DFT results

Q: What does r²SCAN with HSE06 band edges give for a praseodymium-on-tin substitution in chalcopyrite BeSnP2 (in the growth that favours it most) (remark: further charges may be stable)?
A: The formation energy with Fermi level in mid gap is 2.41 eV.

Q: What does r2SCAN give for the (10-11) surface of In3AlO6 [R-3] (ending in half a plane of In over O and InO2, from the bulk band edges)?
A: The ionization energy is 6.79 eV.

Q: What does r2SCAN give for tetragonal BaMgSi(100) [P4/nmm, #129] (terminated by half a plane of BaMgSi over BaMgSi)?
A: The outer atoms move out from slab middle (Ba) is -0.03 Å, the outer atoms move out from slab middle (Mg) is -0.22 Å and the outer atoms move out from slab middle (Si) is -0.28 Å.

Q: What does r²SCAN with HSE06 band edges give for a fluorine-on-oxygen substitution in orthorhombic Ca2Al2Sn2O9 [Pbcn, #60] (site 4c at 0 0.47 0.25, in the growth that favours it most) (remark: further charges may be stable)?
A: The formation energy with Fermi level in mid gap is -0.01 eV.

Task: estimate the r²SCAN with HSE06 band edges result for a vacant tellurium site in tetragonal LaAgOTe [P4/nmm, #129].
Answer: emission width at 300 K (hole capture at charge -1) 0.32 eV

Task: estimate the r2SCAN result for orthorhombic NaAuO2(010) [Cmcm, #63] (terminated by Na over 2 O).
Answer: surface energy 0.53 J/m2

Q: What does r2SCAN give for the dilute limit of Zn doping in cubic Sc2Co21B6 [Fm-3m, #225] (remark: it replaces Co; with a chemical potential of 0.0 eV for the replaced atom)?
A: The heat of solution from its element is -0.17 eV.

Task: estimate the HSE06 result for In on Ga's site next to interstitial H in wurtzite GaN [P63mc] (remark: shallow levels aren't counted).
Answer: highest stable charge 1 e and lowest stable charge -1 e

Task: estimate the HSE06 result for monoclinic Ag3PdF7(110) [Cm, #8] (terminated by F over Ag, F and F, from the bulk band edges).
Answer: electron affinity 5.56 eV

Q: What does r2SCAN give for tetragonal SrAu2Ge2(001) [I4/mmm, #139] (terminated by Sr over Ge and, on the other side, terminated by Ge over 2 Au)?
A: The mean surface energy is 1.01 J/m² and the mean tensile surface stress averaged over directions is 0.2 N/m.

Q: What does r2SCAN give for orthorhombic Cu3Al(010) [Pmmn, #59] (terminated by CuAl over 2 Cu and, on the other side, terminated by 2 Cu over CuAl)?
A: The mean surface energy is 1.77 J/m² and the mean tensile surface stress averaged over directions is 2.0 N/m.

Q: What does r²SCAN+U give for hexagonal Na6MnO4(10-10) [P63mc, #186] (terminated by Na over 2 Na)?
A: The surface energy is 0.50 J/m2.